At the PBEsol+DMFT at 600 K with a fixed double counting level, Mn3As2 in P-4m2 (double counting: fixed, kelvin: 600) shows a magnetic-ion PDOS normalized to the total DOS at the poorer DMFT gap edge (0 when the gap is absent or determined by a wide band) of 0.0 % and a DMFT average long-lived local moment per Mn atom of 3.6 μB.